- monoclinic Ta3NbNi2Si4 in Cm: BLYP (remark: doubtful: it includes the strain energy of another functional's geometry) alloy formation enthalpy from the Immm parent compounds Nb2NiSi2 and Ta2NiSi2 -0.745 meV atom⁻¹